Simulation summary

Compound & Theory & Remark & Result \\
\hline
surface reaction CH$_{2}$C_ads → CH$_{2}$_ads + C$_{ads}$ at the Al-terminated (100) surface of NiAl & rev-vdW-DF2 & - & stretched C–C distance of the dissociating bond in the transition state 2.21 angstrom; rigid-slab imaginary frequency at the first-order saddle point, given as a positive number 393 1/cm; total net Bader charge of the adsorbed species in the TS geometry -3.14 e; ΔZPE‡ (forward) -0.08 eV \\
carbon-depositing step CH$_{3}$C(C)CH* → CH$_{3}$CCH* + C* on mixed aluminum/ruthenium-terminated RuAl(110) & rev-vdW-DF2 & - & stretched C–C distance of the dissociating bond in the transition state 2.00 angstrom; rigid-slab imaginary frequency at the first-order saddle point, given as a positive number 350 1/cm; total net Bader charge of the adsorbed species in the TS geometry -1.61 e; ΔZPE‡ (forward) -0.07 eV \\
reaction CHC* → CH* + C* on Al-terminated D023-ZrAl3(110) & rev-vdW-DF2 & the saddle has no imaginary mode on a rigid slab & stretched C–C distance of the dissociating bond in the transition state 2.40 angstrom; total net Bader charge of the adsorbed species in the TS geometry -3.52 e; ΔZPE‡ (forward) -0.05 eV \\
the reaction CHCHCCHCHC* → CHCHCCHCH* + C* on Rh(100) & rev-vdW-DF2 & - & stretched C–C distance of the dissociating bond in the transition state 1.63 angstrom; rigid-slab imaginary frequency at the first-order saddle point, given as a positive number 185 1/cm; total net Bader charge of the adsorbed species in the TS geometry -0.93 e; ΔZPE‡ (forward) -0.06 eV \\